a-InGaZnO (In:Ga:Zn = 2:1:2), In atom (bonded to 4 O; to 5 O without the defect; 3.97 Å from the defect) at an O vacancy holding one H (charge +1; as H on metal; the missing O was bonded to 1 In, 1 Ga and 2 Zn; nearest metals Zn at 2.0 Å, Zn at 2.0 Å, Ga at 2.2 Å, In at 2.9 Å and Zn at 3.1 Å) by r2SCAN (remark: such values missed their lab check, which had only other elements; a learned potential made the glass; includes a lasting rearrangement of the glass) -> ¹¹⁵In quadrupolar coupling constant C_Q -258 MHz, electric-field-gradient (EFG) asymmetry η 0.14
non-crystalline SiO2 carrying 4.1 OH per nm² of surface, Cl atom (in a molecule with no bond to the surface; bonded to Si; accepting 2 H bonds from O) of intact adsorbed SiMe3Cl, areal coverage of 0.69 per square nanometer by HSE06 ΔSCF on r²SCAN+rVV10 geometries (remark: its lab check passed, but had no case like this; one small patch, and a learned potential made the glass; the surface is metastable, as it has a lower form) -> chlorine 2p3/2 ionisation energy referred to the adsorbate-free surface's vacuum level after calibration against a single measured line 205.40 eV
bare W(110), reaction [C4H10N]* + MoCl5 → Cl* + [C4H10N]MoCl4* at a full inhibitor layer of butylamine (bound by BuNH2 → C4H10N* + ½ H2; 6.1 per nm²), less one molecule per cell,, 1.48 nm² cell by rev-vdW-DF2//r²SCAN+rVV10 (remark: not checked against measurements) -> final-state energy with products adsorbed, relative to reactants at infinite separation -2.65 eV, reaction energy including product desorption, relative to the separated reactants 0.11 eV
gaseous BMe2(OCH2CF3), name: dimethyl(2,2,2-trifluoroethoxy)borane by B2GP-PLYP-D3(BJ)//ωB97X-D3(BJ) (remark: not checked against measurements) -> vertical ionization energy 10.84 eV, adiabatic ionization energy (AIE) 9.91 eV
4H-SiC in P63mc, interstitial H next to interstitial H, 4H polytype, charge -1, spin 1/2, about C1 symmetry, nucleus: Si with 4 C at 1.89 to 1.90 Å and 1 H at 1.95 Å, 1.95 Å from the atom with the most spin by DD-PBE0 on HSE06 geometries (remark: this charge is never the stable one; the isotropic part lacks core polarization) -> isotropic ²⁹Si hyperfine parameter A_iso -31.8 MHz, A_dip(²⁹Si) (A∥ = A_iso + 2A_dip) 0.38 MHz
gallium nitride, Pt_Ga defect, total spin moment of 3 μB in the 0 charge state and 2 μB in the -1 charge state by HSE06 (remark: the carrier changes its orbital on the way; from an extrapolated curve; such barriers missed their lab check, and real ones can be far lower) -> classical activation energy for electron capture at charge 0, from the CC diagram 0.02 eV
wurtzite-phase AlN (0001) layer between two grounded O-terminated IrO2 (101) contacts, 8 cation planes thick, rutile IrO2 strained to fit the film, single domain, polarized from bottom to top, with one N moved from the film's outermost layer into the electrode at the bottom interface, one per 50 Å², neutral cell by PBEsol on r²SCAN+rVV10 geometries (remark: not checked against measurements; an electrode reconstructed; the vacancy moved or changed its form; the defect is spread over several sites) -> film-to-electrode N transfer energy ΔE -1.01 eV
N occupying the oxygen site in amorphous 3:1:2 In-Ga-Zn oxide, oxygen site, original nearest neighbors: Ga 1.80 Å, In 2.07 Å, In 2.24 Å by HSE06 (relaxed in HSE06) (remark: a learned potential made the glass; not checked against measurements, and a related check on crystals missed; one site in one model) -> effective correlation energy U_eff -0.41 eV
amorphous Si3N4 with 4.3 NH2 and 4.3 NH per nm², reaction [C6H4N3]* + MoO2Cl2 → Cl* + [C6H4N3]MoO2Cl at a full inhibitor layer of benzotriazole (bound by benzotriazole + NH2* → C6H4N3* + NH3; 3.4 per nm²), 1.16 nm² cell by ωB97M-V//r²SCAN+rVV10 (remark: not checked against measurements; an unconfirmed saddle; its edge-sharing tetrahedra may be unusually reactive; one patch of a glass that a learned potential made; the slab has a lower form) -> transition-state energy relative to the separated reactants 0.51 eV, E_a from the adsorbed state 1.40 eV
c-boron nitride, C_i defect, charge state +1, 1 unpaired electron, free-carrier scattering neglected, defect concentration 1 × 10²⁰ cm⁻³ by HSE06 (partly with r²SCAN force constants) + T-matrix and Boltzmann transport (remark: the same calculation in r2SCAN missed its lab check on dopants that give free carriers; the defect's scattering is probably a little low; leaves out scattering by the defect's spin or reorientation; from a small supercell, whose images affect the defect strongly) -> average inverse phonon lifetime due to defects at 3 THz 0.34 ns⁻¹, average inverse phonon lifetime due to defects at 4 THz 1.2 ns⁻¹, average inverse phonon lifetime due to defects at 6 THz 9.0 ns⁻¹, average inverse phonon lifetime due to defects at 8 THz 53 ns⁻¹, average inverse phonon lifetime due to defects at 12 THz 220 ns⁻¹, average inverse phonon lifetime due to defects at 16 THz 150 ns⁻¹
zinc oxide, N_O-V_Zn, charge -2, spin 1/2, about Cs symmetry, nucleus: Zn with 1 N at 1.90 Å and 3 O at 1.98 to 2.03 Å, 1.9 Å from the atom with the most spin, mean of 2 alike by PBEsol on HSE06 geometries -> eQV_zz/h (⁶⁷Zn) -21.1 MHz, atomic spin population (Voronoi partitioning) 0.022 electrons
amorphous Ga-Zn oxide (Ga:Zn = 2:1), O atom (bonded to 2 Ga and 1 Zn; 3.26 Å from the defect) at an O vacancy holding one H (charge +1; as H on metal; the missing O was bonded to 3 Ga; nearest metals Ga at 1.8 Å, Ga at 2.0 Å, Ga at 2.3 Å, Zn at 3.2 Å and Ga at 3.3 Å) by r2SCAN (remark: not checked against measurements; a learned potential made the glass; without the cell's charged background, about 0.2 eV higher per unit of positive charge; with the core hole its sign may differ) -> O 1s binding energy shift without final-state effects, relative to the O average in the defect-free film 0.09 eV, initial-state O 1s core-level binding energy shift relative to the same atom in the defect-free structure 0.04 eV
the reaction CCHCHC* → 2 CHC* on Al/Ni-terminated NiAl(110) by rev-vdW-DF2 (remark: this method missed its lab check) -> activation barrier relative to the adsorbed reactant 1.41 eV
bare a-InGaZnO4, C atom (in C5H5; bonded to H and 2 C, and to In of the surface) of reacted MgCp2 (split into C5H5Mg (on O and Zn) and C5H5 (on In)), areal coverage of 0.86 per square nanometer by PBEsol ΔSCF on r²SCAN+rVV10 geometries (remark: not checked against measurements; one small patch, and a learned potential made the glass; other products may be lower) -> ΔBE(C 1s) vs. C bonded to H, 2 C and Mg in MgCp2(g) -0.18 eV
monoclinic hafnia in P21/c, V_O defect, spin-1 defect with charge -2, at the oxygen site surrounded by 4 hafnium atoms at an average of 2.20 Å, symmetry close to C1 by HSE06 (remark: the ground state is unsure) -> integrated spin density summed over all Hf sites 1.38 electrons, integrated spin density summed over all O sites 0.62 electrons
elementary step MoO(OH)Cl2* + * → MoOCl2* + OH* on Mo(321) by harmonic transition-state theory on rev-vdW-DF2 (remark: this method missed its lab check on barriers; further bonds break past the saddle) -> log10 k_f(200 °C) in s⁻¹ 8.5, log10 k_f(300 °C) in s⁻¹ 9.3, log10 k_f(400 °C) in s⁻¹ 9.8, log10 of the site-normalized backward rate constant in s⁻¹ at unit coverages, 300 °C 5.1
In3Mg in Pm-3m by PBEsol -> unit-cell parameter a 4.5727 Å; vs experiment: a = 4.6 Å (L1_2 (AuCu3 type))
bare TiSi2 (001) substrate (C54 phase), C atom (bonded to 2 F and C) of intact adsorbed hexafluorobutadiene, areal coverage of 0.64 per square nanometer by PBEsol ΔSCF on r²SCAN+rVV10 geometries (remark: not checked against measurements; the thin slab distorts; the surface is metastable, as it has a lower form; at best metastable, as a reacted form is lower) -> chemical shift of the carbon 1s binding energy relative to C with 2 F and one C as neighbours in C4F6 vapour after adding the work function of the surface without adsorbate -3.12 eV
dissociation of gaseous P(OH)2 into P(OH) and OH by r²SCAN-D4//ωB97X-D3(BJ) (remark: not checked against measurements) -> BDE at 0 K 3.97 eV
the gas-phase ion-pair formation e⁻ + TaF4Cl → TaF3Cl⁺ + F⁻ + e⁻ by r²SCAN-D4//ωB97X-D3(BJ) (remark: not checked against measurements) -> thermochemical threshold E_th(0 K) 10.11 eV
selenium adatom on free-standing single-layer 1T-HfSe2 by HSE06 -> favored charge state with the Fermi energy at the gap centre 0.00 e, lone stable charge state 0.00 e
ferroelectric t-PbTiO3(001) (P4mm) between (001)-oriented platinum plates with no voltage across them, 17 cation planes thick, ending in PbO, fcc Pt strained to fit the film, abrupt single-domain model, with Sr in place of all the outermost cations at its top interface, polarized away from the top interface, planes counted from the interface that the polarization points away from by r²SCAN+rVV10 (remark: not checked against measurements) -> mean QTAIM charge of the cations in cation plane 1 1.58 e, mean QTAIM charge of the cations in cation plane 2 2.27 e, mean QTAIM charge of the cations in cation plane 3 1.43 e, mean QTAIM charge of the cations in cation plane 4 2.29 e, mean QTAIM charge of the cations in cation plane 5 1.43 e, mean QTAIM charge of the cations in cation plane 6 2.29 e
an O vacancy with added N near the interface of amorphous Al2O3 on amorphous InGaZn4O7, 2.2 Å into the amorphous InGaZn4O7 from interface 1 by HSE06 (remark: one site in one model; a metastable level; the glass itself may hold the carrier; this method missed its lab check) -> (+1/0) charge transition level above the a-InGaZn4O7 VBM 0.68 eV
rearranged surface-fluorinated m-ZrO2(-111) slab bearing F, with a further 2 F substituted for each of 0.8 O atoms per nm², periodic surface cell, 1.33 nm² in area by rev-vdW-DF2//r²SCAN+rVV10 (remark: a rebuilt layer, which a real surface needn't reach) -> shift of the vacuum level from the unmodified surface, relative to the potential deep in the slab 0.08 eV
near-interfacial nitrogen vacancy in the Si3N4/Si(001) system, within a-Si3N4, 3.2 Å beyond interface 1, first shell of 3 Si by HSE06 (remark: one site in one model; a metastable level; this method missed its lab check) -> mass-weighted structural difference between the equilibrium geometries in charge states +1 and 0 2.5 amu^½ Å
gas-phase reaction SeH(nPr) → SeH2 + propene by CCSD(T)//PBE0-D3(BJ) (remark: not checked against measurements) -> ΔH(298 K) of reaction 74.3 kJ/mol
gas-phase reaction SiMe3(NMe2) + H2O → SiMe3(OH) + HNMe2 by CCSD(T)//PBE0-D3(BJ) (remark: not checked against measurements; the barrier from the reactants' complex may be much higher) -> one-step activation enthalpy at 298 K relative to the separated reactants 82.7 kJ/mol
amorphous In-Ga-Zn oxide (In:Ga:Zn = 3:2:1), O atom (bonded to 3 Ga; 3.18 Å from the defect) at interstitial H (charge +1; as a hydroxyl; nearest metals Ga at 2.4 Å, Zn at 2.5 Å, Ga at 3.1 Å, In at 3.2 Å and Zn at 3.7 Å) by r2SCAN (remark: such values missed their lab check; a learned potential made the glass) -> NQCC C_Q for ¹⁷O 4.25 MHz, electric-field-gradient (EFG) asymmetry η 0.22
aluminum nitride in P63mc, Tl replacing Al at the I_1 fault, (0001) plane,, defect charge of 0 by r2SCAN -> QTAIM charge of Tl in the site adjacent to the fault plane 1.13 e, d_NN(Tl), site closest to fault plane 2.159 Å, Bader charge on Tl in the bulk-like region far from the fault 1.14 e, nearest-neighbor distance of Tl far from the fault 2.158 Å, relaxation volume Ω_rel in the bulk-like region distant from the fault 11.4 Å^3
N2O/NiSi(010) adsorption system, bare substrate, Pnma axes with b < a and b < c, coverage 0.89 per nm², reacted: split into N2 (on Ni) and O (on Si), 1 N-O bond opened by vdW-DF2 (remark: not checked against measurements; the thin slab distorts; the surface is metastable, as it has a lower form; other products may be lower) -> reactive adsorption energy from the gas (negative if exothermic) -4.59 eV
Ru_4/NH-TiN(111) (full NH layer on the next N sites), without surface reaction by RPBE (remark: the same calculation in r2SCAN+rVV10 missed its lab check; rests on an intact structure that is metastable against reacting with the surface; an idealized termination; the flat form isn't level) -> energy of the heaped or upright form less the flat-lying form -2.57 eV
gaseous SiCl3(NiPr2), name: trichloro(diisopropylamino)silane by r²SCAN-D4//ωB97X-D3(BJ) (remark: not checked against measurements) -> vertical ionization energy 8.35 eV, adiabatic ionization energy (AIE) 7.92 eV, EA_adiab 0.33 eV, first VDE of the corresponding monoanion 2.35 eV